[HSE06] HfMn2Hg3 (P4/mmm): density of states within about 0.4 eV of the Fermi level = 0.461 states/eV per atom, largest spin moment on one atom = 4.609 μB
[HSE06] RbPbRhF6 (F-43m), at 2 GPa (remark: doubtful): hole mass (harmonic mean over directions) = 5.591 m_e
[SG4] Li2MgSiS2Te2 (C2): lowest optical phonon at the zone centre (negative if imaginary) = 57.52 cm⁻¹
[B3PW91] Pb2Cd4SSe5 (P3m1): computed smallest direct gap = 2.265 eV